DFT results

Compound  Symmetry  System  Theory  Result
Sr2Li2HfSe5  C2/m  -0.5% biaxial strain in the (001) plane  r2SCAN  energy relative to the unstrained cell 0.381 meV/atom; mean in-plane stress, positive in tension -0.498 GPa
Mg2SeTe  R-3m  +1% uniaxial strain along [1-100]  LDA  energy relative to the unstrained cell 0.640 meV/atom; uniaxial stress, positive in tension 0.945 GPa
BiSBr  P21/m  +1.6% biaxial strain in the (100) plane, other dimensions held  r2SCAN+D3(BJ)  energy relative to the unstrained cell 2.675 meV/atom; mean in-plane stress, positive in tension 0.844 GPa
CeSnO4  P4/mmm  -4.5% biaxial strain in the (001) plane, other dimensions held  r2SCAN  energy relative to the unstrained cell 87.06 meV/atom; mean in-plane stress, positive in tension -28.05 GPa
B2 VRu  Pm-3m  +3% biaxial strain in the (110) plane  SevenNet-l3i5 (machine-learned potential)  energy relative to the unstrained cell 15.30 meV/atom; mean in-plane stress, positive in tension 5.892 GPa
Sc2InN3  P-3m1  +0.5% uniaxial strain along [0001]  r2SCAN  energy relative to the unstrained cell 0.293 meV/atom; uniaxial stress, positive in tension 1.851 GPa
SnHfO3  R3m  -4.5% biaxial strain in the (0001) plane, other dimensions held  mBEEF  energy relative to the unstrained cell 77.27 meV/atom; mean in-plane stress, positive in tension -20.32 GPa
CaFe2Si2  I4/mmm  -1% uniaxial strain along [100]  PET-OMat-S (machine-learned potential)  energy relative to the unstrained cell 0.737 meV/atom; uniaxial stress, positive in tension -1.463 GPa
PtPd2  P-3m1  +2% biaxial strain in the (0001) plane  SevenNet-0 (machine-learned potential)  energy relative to the unstrained cell 11.56 meV/atom; mean in-plane stress, positive in tension 5.546 GPa
Ta2TiSi3C6  P3m1  +3.6% shear strain between [0001] and [11-20]  MACE-MPA-0 (machine-learned potential)  energy relative to the unstrained cell 2.579 meV/atom; shear stress 1.886 GPa
zinc-blende InP  -  +2% biaxial strain in the (110) plane  PBEsol  energy relative to the unstrained cell 8.012 meV/atom; mean in-plane stress, positive in tension 2.503 GPa
SiC  Cmmm  +6.75% shear strain between [010] and [100]  vdW-DF3-opt1  energy relative to the unstrained cell 2.716 meV/atom; shear stress 0.947 GPa